Calculated properties

WC gives La2CrCu3P4 (space group P-4m2) a net spin moment of 0.4 Bohr magnetons per atom.
AM05 predicts that BiTl<sub>2</sub>IrO<sub>8</sub> (space group Cmmm) has a net spin moment of 0.1 Bohr magnetons per atom.
hybrid DFT (HSE06) predicts that Pd<sub>2</sub>USi<sub>2</sub> (space group I4/mmm) (+2.4% biaxial strain in the (001) plane) has a net spin moment of 0.0 Bohr magnetons per atom.
HISS predicts that NpAsS (space group P4/nmm) (+1.5% biaxial strain in the (001) plane) (remark: doubtful: the k-mesh, or the interpolation on it, may be too coarse) has a net spin moment of 1.2 Bohr magnetons per atom.
revTPSS gives Pd<sub>3</sub>NiFe<sub>12</sub> (space group Pm-3m) a net spin moment of 2.2 Bohr magnetons per atom.
MGGAC gives PtFe<sub>2</sub> (space group C2/m) (at 9 GPa) a net spin moment of 2.0 Bohr magnetons per atom.
DFT-PBEsol predicts that Co<sub>4</sub>Si (space group I4/m) (spins ferromagnetic) has a net spin moment of 0.8 Bohr magnetons per atom.
HSE06+D3(BJ) gives Fe<sub>2</sub>Ca<sub>3</sub>O<sub>5</sub>Br<sub>2</sub> (space group I4/mmm) (-4.5% biaxial strain in the (001) plane, other dimensions held) (remark: doubtful: the k-mesh, or the interpolation on it, may be too coarse) a net spin moment of 0.8 Bohr magnetons per atom.
DFT (LDA) predicts that CoNi4Cu3 (space group Cmmm) has a net spin moment of 0.4 Bohr magnetons per atom.
DFT (r2SCAN) gives Ni<sub>5</sub>Co<sub>2</sub>Fe (space group Cmmm) a net spin moment of 1.3 Bohr magnetons per atom.
r2SCAN+SOC gives NbVBr6 (space group P-31m) a net spin moment of 0.3 Bohr magnetons per atom.
DFT-PBEsol gives Mn<sub>4</sub>GeC<sub>2</sub>As (space group P-6m2) a net spin moment of 0.8 Bohr magnetons per atom.
AM05 gives VHfRu<sub>2</sub>N<sub>4</sub> (space group R3m) a net spin moment of 0.1 Bohr magnetons per atom.
mBEEF gives NiK<sub>3</sub>O<sub>2</sub> (space group P4<sub>2</sub>/mnm) a net spin moment of 0.2 Bohr magnetons per atom.
optPBE-vdW predicts that Ni<sub>15</sub>CoFe<sub>4</sub> (space group P4/mmm) has a net spin moment of 1.1 Bohr magnetons per atom.
DFT-PBEsol gives Al<sub>2</sub>PtCo<sub>3</sub>Ir<sub>2</sub> (space group Pmmm) a net spin moment of 0.6 Bohr magnetons per atom.